{"compound": "Ga2AlSb3", "space_group": "I-4m2", "system": "+2.4% uniaxial strain along [100]", "method": "DFT-r2SCAN", "calculated minimum direct energy gap [eV]": 0.579}
{"compound": "ordered Ga₀.₅Al₀.₅As", "space_group": "P2/m", "method": "mBJ", "calculated minimum direct energy gap [eV]": 0.794}
{"compound": "ordered Mg₀.₅Cd₀.₅O", "space_group": "R3̄m", "system": "+2.4% biaxial strain in the (0001) plane, other dimensions held", "method": "PBEsol+D3(BJ)", "calculated minimum direct energy gap [eV]": 1.743}
{"compound": "YOBr (yttrium oxybromide)", "space_group": "R3̄m", "system": "on the lattice of YOCl", "method": "r²SCAN+D3(BJ)-ATM", "calculated minimum direct energy gap [eV]": 4.803}